Calculated properties

- trigonal As5P3 (space group P3m1), +2% strain applied along the [11-20] axis: vdW-DF-cx electronic DOS in a window of about ±0.2 eV centered on the Fermi energy 0.165 states/eV per atom, total energy per atom referenced to zero strain 2.919 meV per atom, σ (uniaxial, tension positive) 2.049 GPa